Q: What does DFT-r2SCAN give for an O atom (bonded to 2 In and 2 Zn; 3.40 Å from the defect) at an O vacancy (charge +2; the missing O was bonded to 1 In and 3 Zn; nearest metals Zn at 2.2 Å, In at 2.3 Å, Zn at 2.3 Å, Zn at 2.9 Å and Zn at 3.7 Å) in amorphous In-Ga-Zn-O (In:Ga:Zn = 5:1:6) (remark: such values missed their lab check; a learned potential made the glass; includes a lasting rearrangement of the glass)?
A: The ¹⁷O quadrupolar coupling constant C_Q is 2.38 MHz and the EFG asymmetry parameter η is 0.41.

Task: estimate the r2SCAN+rVV10 result for the reaction H* + H* → H2(g) (recombinative desorption) at two neighbouring top atoms (Ga-H and Ga-H) on H-covered Al0.5Ga0.5N(0001) (H on three top atoms in four, 1.02 nm² cell) (remark: one random arrangement of the alloy).
Answer: transition-state shift in the cell's outward dipole with respect to the surface before the reaction step 0.09 e Å and Δμ_z per cell (z outward, surface after the step minus surface before, any gaseous product removed) 0.06 e Å